Computed values

r²SCAN+rVV10 predicts that TiAl(101) on Ta-ended Ta2AlC(0001) (211 MAX structure) (remark: this method failed its lab check) has a work of separation W$_{sep}$ of 4.63 J/m^2, an adhesion energy W$_{ad}$ (capped at twice the metal's surface energy) of 4.09 J/m^2 and a Young contact angle θ$_{Y}$ of 0 °.
a dielectric-dependent hybrid with spin–orbit coupling gives YScO3/Sr0.5Pb0.5Sn0.25Ti0.75O3 on SrTiO3(001) a VBO (first layer − the second layer) of -0.971 eV, a calculated band gap of the first layer of 6.835 eV and a calculated band gap of the second layer of 2.719 eV.
r2SCAN gives Re$_{3}$Fe in contact with a-Al$_{2}$O$_{3}$ (remark: a learned potential made the glass; this method failed a lab check: effective work function on HfO₂) an effective gate work function φ$_{m}$,eff of 4.261 eV.
r2SCAN gives an Er$_{3}$Si$_{5}$/GaSb(100) stack an interface energy E$_{int}$ of 0.44 J/m^2.
r²SCAN+rVV10 gives Mo(110) on ZnO(10−10) (wurtzite structure) an interfacial distance of 2.03 Å.
r2SCAN predicts that a CoSi/Si(100) stack, with interfacial Pd has an interface energy E$_{int}$ of 1.24 J/m^2.
r²SCAN+rVV10 predicts that the tetragonal AlInP$_{2}$(001) [zincblende (100)]/orthorhombic YCuS$_{2}$(100) interface has a work of separation W$_{sep}$ of 0.63 J/m^2, a d$_{min}$ (film–substrate) of 2.64 Å and an interface dipole potential step ΔV of -0.18 eV.
a dielectric-dependent hybrid with spin–orbit coupling gives the β-Ga$_{2}$O$_{3}$/β-(Al$_{x}$In$_{1-x}$)$_{2}$O$_{3}$ (x = 0.75) interface on a ($\bar{2}$01) β-Ga$_{2}$O$_{3}$ substrate a CBO (second layer − the first layer) of 1.009 eV, a calculated band gap of the first layer of 5.050 eV and a calculated band gap of the second layer of 6.107 eV.
r²SCAN+rVV10 predicts that the hexagonal Zr(0001)/orthorhombic Sb$_{2}$Se$_{3}$(100) interface has a d$_{min}$ (film–substrate) of 2.58 Å and an interface dipole potential step ΔV of -0.25 eV.
r²SCAN+rVV10 predicts that the B$_{27}$-TiB(001)/hexagonal HfB$_{2}$(10$\bar{1}$1) interface has a work of separation W$_{sep}$ of 3.80 J/m^2, a d$_{min}$ (film–substrate) of 1.81 Å and a work function difference (film minus the substrate) of -0.66 eV.
r2SCAN gives a Hf$_{5}$Ga$_{3}$/ZnO(0001) stack an interface energy E$_{int}$ of -3.98 J/m^2.
dielectric-dependent PBE0 gives Si covered by a-Ga$_{0.7}$Al$_{0.3}$O$_{1.5}$ (remark: a learned potential made the glass; this method failed its lab check) a calculated band-gap energy of the gate insulator of 5.377 eV.